Computed values

Q: What does r2SCAN meta-GGA give for orthorhombic NdCuGe2 in #63?
A: The number of 4p electrons per germanium atom in filled states is 2.9 and the germanium 4p band centre (filled states only, Fermi level at zero) is -3.49 eV.

Q: What does r2SCAN meta-GGA give for tetragonal Tb2Ni5C3 in #127?
A: The number of 5d electrons per terbium atom in filled states is 2.1, the terbium 5d band centre (filled states only, Fermi level at zero) is -2.92 eV, the number of 3d electrons per nickel atom in filled states is 8.7, the nickel 3d band centre (filled states only, Fermi level at zero) is -2.23 eV, the number of 2p electrons per carbon atom in filled states is 3.4 and the carbon 2p band centre (filled states only, Fermi level at zero) is -5.46 eV.